First-principles data

CeOTe in F-43m was studied in SevenNet-0 (machine-learned potential) (remark: without LO-TO splitting), where its top optical phonon equals 194 cm-1.
Se in Pbam was studied in PBE+D3(BJ), where its density equals 5.952 g/cm³, its mean distance to the nearest neighbour equals 2.578 Å, its lattice constant a equals 4.003 Å, its lattice constant b equals 7.916 Å, its lattice constant c equals 2.781 Å and its shortest distance from Se to another atom equals 2.578 Å. Experiment gives Se (phase not stated) a density of 4.79 g/cm³ (at STP).
Co<sub>3</sub>Ni<sub>2</sub>Si<sub>10</sub> in C2/m (+1% uniaxial strain along [001]) was studied in PBEsol, where its lattice constant a equals 6.524 Å, its lattice constant b equals 3.754 Å, its lattice constant c equals 15.70 Å, its density equals 5.022 g/cm³, its mean distance to the nearest neighbour equals 2.293 Å and its shortest distance from Si to its first shell of neighbours equals 2.272 Å.
Within AM05, CaLaAl<sub>8</sub> in Cmmm is found to have a density of states within about 0.2 eV of the Fermi level of 0.487 states/eV per atom.